DFT results

Task: estimate the transition-state theory on r²SCAN+rVV10 (no better than guessing on published processes) result for the initial uptake of tetrakis(dimethylamido)hafnium after the inhibitor (dimethylamino)trimethylsilane (100 Pa; a full layer wherever it stays) on bare W(110) vs. a-InGaZnO$_4$ (6.9 OH/nm²) (precursor at 10 Pa) (remark: this method missed its lab check on sticking probabilities; first steps on ideal surfaces, not a film's selectivity; one patch of a glass that a learned potential made; the slab has a lower form; this approach missed its lab check on selectivity; uptake on InGaZnO4 is rough; uptake on W(110) may be too high).
Answer: log10 of the relative uptake rate on W(110) versus InGaZnO$_4$ at 150 °C 20.4, log10 of the relative uptake rate on W(110) versus InGaZnO$_4$ at 250 °C 16.3 and log10 of the relative uptake rate on W(110) versus InGaZnO$_4$ at 350 °C 13.5